First-principles data

Compound; Space group; Theory; Result
Rb2WO4; Fddd; G0W0 with the Bethe-Salpeter equation (from r2SCAN); "calculated optical band gap (G0W0-BSE) 5.46 eV; lowest zero-momentum exciton energy EX (G0W0/BSE) 5.53 eV; calculated Eb of the optical-gap exciton 1.71 eV"
As2CsRh2; No. 139; r2SCAN; atomic volume 24.1 Å3/atom
BaPd2Si2; I4/mmm; r2SCAN; "average C_abs/V of a small sphere in water (λ = 700–1350 nm) 6.7 μm² per μm³; average C_abs/V of a small sphere in water (λ = 400–700 nm) 34.3 μm² per μm³"
TlTcO4; P213; HSE06; "calculated direct gap Eg^dir 3.74 eV; calculated Eg (with SOC) 3.68 eV"